Simulation summary

crystal  symmetry  system  theory  result
Na$_{5}$LiSe$_{6}$  P$\bar{6}$2m  pressurized to 1.5 GPa  PET-MAD-S 1.6 (machine-learned potential)  cell volume per atom 24 A^3/atom
Ta$_{2}$Nb$_{5}$VN$_{8}$  P3m1  pressurized to 6 GPa  r²SCAN  lattice parameter a 3.114 angstrom; cell parameter along the c axis 23.71 angstrom; mass per unit volume 8.249 g/cm^3; nearest-neighbor distance averaged over all atoms 1.942 angstrom; shortest bond length from V to its first coordination sphere 1.838 angstrom; maximum first-shell bond length around vanadium 1.903 angstrom